HSE run on SnTe2 in P-3m1, (0001) surface, 17.1 Å film finished: average DOS within approximately ±0.2 eV of the Fermi level = 0.461 states/eV per atom
HSE run on Al7Zn2Y3 in C2/m, Ti_Y (16-fold site), 1 in 9 finished: average DOS within approximately ±0.4 eV of the Fermi level = 0.329 states/eV per atom
HSE run on BiGaO3 in P21/c, (001) surface, 7.5 Å film finished: theoretical band gap E_g = 4.4 eV
LDA run on chalcopyrite CuBSe2, Zr_Cu, 1 in 8 finished: theoretical largest E_g near the Fermi energy = 1.076 eV, theoretical highest occupied to lowest unoccupied eigenvalue gap = 0.000 eV
PET-OMAD-S (machine-learned potential) run on Ga5Sc4Ca in P4/mmm, (110) slab, 9.5 Å film finished: surface energy per unit area = 1.1 J m-2
HSE12s run on Ni2MgSi2 in I4/mmm, (100) slab, 7.6 Å film (remark: doubtful: it includes the strain energy of another functional's geometry) finished: surface energy per unit area = 1.4 J m-2
r²SCAN run on BaTeSe2 in C2/c, neutral V_Se, 32-atom cell, from the pure elements finished: E_f = 0.7 eV
vdW-DF2 run on Ga5Sr in P6/mmm finished: average DOS within approximately ±0.2 eV of the Fermi level = 0.451 states/eV per atom
GGA-PBEsol run on Au4Cu2Li3 in C2/m finished: theoretical band gap E_g = 0.0 eV
r²SCAN run on RhTiAs in Pnma, Mn_Ti, 1 in 8 finished: substitution energy = 1.7 eV
rev-vdW-DF2 run on Se4TeO in C2 finished: optical transition energy (median) = 2.602 eV, hole conductivity effective mass (directional harmonic mean) = 0.490 m0
r2SCAN+SOC run on TiRu2Ge in Fm-3m finished: formation energy per atom = -0.8 eV/atom
GGA-PBEsol run on Ag4Pd5Pt in P4/mmm, Ni_Pd (site 1 of 3), 1 in 20 finished: substitution energy = 0.7 eV
LDA run on Sn6V6Y in P6/mmm, In_Sn (6-fold site), 5.56% In finished: average DOS within approximately ±0.4 eV of the Fermi level = 0.637 states/eV per atom
MACE-MPA-0 (machine-learned potential) run on Ni3Cu in C2/m, Zn substituting for Cu, 1 in 9 finished: substitution energy = -0.5 eV
r²SCAN run on Sn5GeSe12 in C2 finished: CBM effective mass = 0.25 m0
GGA-PBEsol run on Ga2Al2PSb3 in Amm2 finished: polycrystalline transverse sound velocity = 2.595 km s⁻¹, elastic-constant Debye temperature T_D = 288.0 K
LDA run on WCo2Si2 in I4/mmm, (100) slab, 7.0 Å film finished: average DOS within approximately ±0.2 eV of the Fermi level = 0.902 states/eV per atom
r2SCAN+rVV10 run on PtNb2S6 in C2/m finished: average DOS within approximately ±0.2 eV of the Fermi level = 0.136 states/eV per atom
LDA run on ZnCd3Se2Te2 in Pm, Cl_Se (next to 3 Cd and 1 Zn), 1 in 8 (remark: doubtful: it includes the strain energy of another functional's geometry) finished: substitution energy = 0.5 eV
GGA-PBEsol run on Ag2SnSe3 in Fdd2, (010) surface, 6.4 Å film finished: mean distance to the closest neighbouring atom = 2.540 Å, slab thickness between the outermost nuclei = 4.786 Å, closest atom–atom distance = 2.511 Å
optB88-vdW run on NbTi3N in Pm-3m, neutral V_N, 35-atom cell finished: average DOS within approximately ±0.4 eV of the Fermi level = 0.842 states/eV per atom
r2SCAN+SOC run on Al8Zr3Y in P3m1, neutral V_Al (site 2 of 4), 36-atom cell finished: average DOS within approximately ±0.4 eV of the Fermi level = 0.533 states/eV per atom
HSEsol run on WNiCa2O6 in P2_1/c, (010) slab, 8.3 Å film (remark: doubtful: it includes the strain energy of another functional's geometry) finished: surface energy per unit area = 1.5 J m-2
r²SCAN run on GaZn2CuTe4 in I-42m, Se_Te, 1 in 20 finished: unit-cell parameter a = 6.051 Å, c = 12.07 Å, average nearest-neighbor distance at the 4-coordinate dopant site = 2.480 Å, atomic volume change ΔΩ/Ω_0 = -1.082 %
HSE run on Bi4Pt2Rh, film, in (001) orientation,, about 12 Å thick (on the ordered crystal's own axes), with Sb for the outermost Bi finished: average DOS within approximately ±0.2 eV of the Fermi level = 0.436 states/eV per atom
GGA-PBEsol run on Cr2Co in I4/mmm, (001) surface, 11.1 Å film finished: WF = 5.2 eV
r2SCAN-L run on 6R-TaS2 (remark: doubtful: a reported test of magnetic order or of stability may not show what is said of it) finished: average DOS within approximately ±0.4 eV of the Fermi level = 0.530 states/eV per atom
HSE run on ZnNi2Sc in P4/mmm, (110) slab, 6.6 Å film (remark: doubtful: it includes the strain energy of another functional's geometry) finished: surface energy per unit area = 1.4 J m-2
r²SCAN run on Tl2CuAgCl6 in I4/mmm finished: cell volume per atom = 25 Å³ per atom
HSE run on MgSiO3 post-perovskite in Cmcm, Se_Mg, 16.7% Se finished: theoretical largest E_g near the Fermi energy = 3.603 eV, theoretical highest occupied to lowest unoccupied eigenvalue gap = 3.603 eV; vs experiment: undoped MgSiO3 (enstatite, Pbca): band gap = 8.8 eV (300 K, normal-incidence specular reflectance)
GGA-PBEsol run on SnCu3 in P6_3/mmc, Y_Sn, 1 in 6 finished: average DOS within approximately ±0.4 eV of the Fermi level = 0.300 states/eV per atom